DFT results

orthorhombic Ga4RuY in Pmma, orthorhombic
functional: r²SCAN
elastic constant (C44): 70.0 GPa
elastic constant (C55): 56.1 GPa
elastic constant (C66): 67.9 GPa

fcc praseodymium
functional: r²SCAN
nearest neighbours (Pr–Pr): 3.73 Å

rhombohedral HfMgAs2 in R-3m, rhombohedral
functional: r²SCAN
interband ε2 (0.5 eV): 1.4
interband ε2 (0.75 eV): 0.44
interband ε2 (1 eV): 0.62
interband ε2 (1.25 eV): 6.2
interband ε2 (1.5 eV): 21
interband ε2 (2 eV): 17

cubic AlFe4Ti in F-43m, cubic
functional: r²SCAN
interband ε2 (0.5 eV): 87
interband ε2 (0.75 eV): 49
interband ε2 (1 eV): 53
interband ε2 (1.25 eV): 39
interband ε2 (1.5 eV): 33
interband ε2 (2 eV): 25

monoclinic Zn2Fr6O5 in Cm, monoclinic
functional: r2SCAN+rVV10
formation energy: -1.3 eV/atom

orthorhombic CuRu6Ta5 in Immm, orthorhombic
functional: r²SCAN
resistivity times mean free path along worst axis: 26.7 ×10⁻¹⁶ Ω m²

tetragonal Au2Sr5O8 in I4/mmm, tetragonal
functional: r2SCAN with spin–orbit coupling
valence spin splitting: 0.00 meV
valence spin splitting coefficient α: 0.00 eV Å
conduction spin splitting: 0.00 meV
conduction spin splitting coefficient α: 0.00 eV Å

cubic Ca3LiCs4Br12 in Im-3m, cubic
functional: r2SCAN+rVV10
volume: 35 Å³/atom

Rh3Ge2 in P-3m1
functional: r²SCAN
states at the Fermi level per eV per atom of its element (Rh 4d): 0.33
states at the Fermi level per eV per atom of its element (Ge 4s): 0.041
states at the Fermi level per eV per atom of its element (Ge 4p): 0.093

Sr2CoReO6 in R-3
functional: r2SCAN+U
wavelength (dip in reflectance): 500 nm
reflectance (dip in reflectance): 14 %

tetragonal Pt3Rh in I4/mmm, tetragonal
functional: r2SCAN with spin–orbit coupling
magnetic anisotropy constant: 4.44 MJ/m³
magnetic anisotropy energy: 1.7 meV per magnetic atom
magnetic anisotropy field: 31 T
magnetic hardness parameter: 6.49
bound on the energy product: 26 kJ/m³
spin magnetisation: 0.36 T

Y4Fe4Al in C2/m
functional: r²SCAN
elastic constant (C11): 101 GPa
elastic constant (C12): 49.5 GPa
elastic constant (C13): 47.7 GPa
elastic constant (C22): 103 GPa
elastic constant (C23): 60.4 GPa
elastic constant (C33): 90.1 GPa

hexagonal Ru3Sc3BP2 in P-62m, hexagonal
functional: r²SCAN
field gradient Vzz (P): -3.79 ×10²¹ V/m²
field gradient's asymmetry (P): 0.00

orthorhombic ZrBa2SeS3 in Immm, orthorhombic
functional: r2SCAN+rVV10
mean Bader basin volume (Ba): 28.5 Å³
mean Bader basin volume (Zr): 12.1 Å³
mean Bader basin volume (Se): 29.6 Å³
mean Bader basin volume (S): 34.4 Å³

orthorhombic Zr2LaF11 in Ibam, orthorhombic
functional: r²SCAN
quadrupole coupling size (Zr): 27.3 MHz
highest NQR line (Zr): 7.99 MHz

monoclinic C4H6ClN3O4 in P21/c, monoclinic
functional: r2SCAN+rVV10
energy above hull: 604 meV/atom
cohesive energy: 4.17 eV/atom
density: 1.87 g/cm³